Calculated properties

crystal & symmetry & method & energy of mixing from In2Ga3AlN6 and In2Sc3AlN6 in the Cm structure [meV/atom] \\
\hline
In$_{2}$Sc$_{2}$GaAlN$_{6}$ & No. 8 & DFT-PBE & 8.621 \\